PBEsol+DMFT run on LiRhCo₂C (P4/mmm, no. 123) finished: maximum long-time d-shell magnetic moment in the paramagnetic phase = 0.798 μ_B, maximum short-time (τ = 0) d-shell moment = 1.552 μ_B, quasiparticle mass enhancement = 2.666
PBEsol+DMFT run on Rh₄NiCu (P3m1, no. 156) finished: maximum long-time d-shell magnetic moment in the paramagnetic phase = 0.349 μ_B, maximum short-time (τ = 0) d-shell moment = 1.315 μ_B, quasiparticle mass enhancement = 1.463
PBEsol+DMFT run on Fe₃In₄ (C2/m, no. 12), at a pressure of 12 GPa finished: maximum long-time d-shell magnetic moment in the paramagnetic phase = 1.309 μ_B, maximum short-time (τ = 0) d-shell moment = 2.087 μ_B, quasiparticle mass enhancement = 3.089
PBEsol+DMFT run on FePtSe (P3̄m1, no. 164) finished: maximum long-time d-shell magnetic moment in the paramagnetic phase = 2.091 μ_B, maximum short-time (τ = 0) d-shell moment = 2.530 μ_B
PBEsol+DMFT run on NiAgAl₃ (Cm, no. 8), cell parameters taken from NiAgIr₃ finished: maximum long-time d-shell magnetic moment in the paramagnetic phase = 0.050 μ_B, maximum short-time (τ = 0) d-shell moment = 0.943 μ_B, quasiparticle mass enhancement = 1.080
PBEsol+DMFT run on HfNi₆Ge₆ (P6/mmm, no. 191) finished: maximum long-time d-shell magnetic moment in the paramagnetic phase = 0.065 μ_B, maximum short-time (τ = 0) d-shell moment = 0.984 μ_B, quasiparticle mass enhancement = 1.195
PBEsol+DMFT run on Nb₂TaSiGe₅ (C2, no. 5), under biaxial strain of +1.2% in the (001) plane finished: maximum long-time d-shell magnetic moment in the paramagnetic phase = 0.056 μ_B, maximum short-time (τ = 0) d-shell moment = 1.726 μ_B, quasiparticle mass enhancement = 1.050
PBEsol+DMFT run on Ba₂CoCuN (P4/mmm, no. 123) finished: maximum long-time d-shell magnetic moment in the paramagnetic phase = 0.923 μ_B, maximum short-time (τ = 0) d-shell moment = 1.727 μ_B, quasiparticle mass enhancement = 2.266
PBEsol+DMFT run on beta-MnO₂ finished: maximum long-time d-shell magnetic moment in the paramagnetic phase = 2.897 μ_B, maximum short-time (τ = 0) d-shell moment = 3.102 μ_B
PBEsol+DMFT run on Ru4Ni5 (I4/mmm) finished: maximum long-time d-shell magnetic moment in the paramagnetic phase = 0.193 μ_B, maximum short-time (τ = 0) d-shell moment = 1.581 μ_B, quasiparticle mass enhancement = 1.493
PBEsol+DMFT run on CoPt12Pd3 (P4/mmm) finished: maximum long-time d-shell magnetic moment in the paramagnetic phase = 1.816 μ_B, maximum short-time (τ = 0) d-shell moment = 2.019 μ_B
PBEsol+DMFT run on TlCrF₆ (R3̄, no. 148), +1.5% biaxial strain parallel to (0001), zero out-of-plane strain finished: maximum long-time d-shell magnetic moment in the paramagnetic phase = 2.927 μ_B, maximum short-time (τ = 0) d-shell moment = 3.019 μ_B
PBEsol+DMFT run on VZrPtS6 (P3m1), on the lattice of HfZrPtS6 finished: maximum long-time d-shell magnetic moment in the paramagnetic phase = 1.183 μ_B, maximum short-time (τ = 0) d-shell moment = 1.994 μ_B, quasiparticle mass enhancement = 2.111
PBEsol+DMFT run on Ba₂MnSe₄ (Fmmm, no. 69), -3% [100] uniaxial strain, lateral dimensions fixed (remark: not the ground state) finished: maximum long-time d-shell magnetic moment in the paramagnetic phase = 3.421 μ_B, maximum short-time (τ = 0) d-shell moment = 3.612 μ_B
PBEsol+DMFT run on Ti₂MoCo₆Al₃ (P4/mmm, no. 123) finished: maximum long-time d-shell magnetic moment in the paramagnetic phase = 0.332 μ_B, maximum short-time (τ = 0) d-shell moment = 1.779 μ_B, quasiparticle mass enhancement = 1.543
PBEsol+DMFT run on TiVSi (P4/nmm, no. 129) finished: maximum long-time d-shell magnetic moment in the paramagnetic phase = 0.143 μ_B, maximum short-time (τ = 0) d-shell moment = 1.833 μ_B, quasiparticle mass enhancement = 1.220